When AgAu$_2$InBi$_2$ [No. 115] is calculated with SevenNet-0 (machine-learned potential) (remark: without LO-TO splitting), the highest zone-center phonon is 107 cm⁻¹. We ran PET-OMat-S (machine-learned potential) on La$_4$PTe$_3$ [No. 166] and found that its bulk modulus is 57 GPa.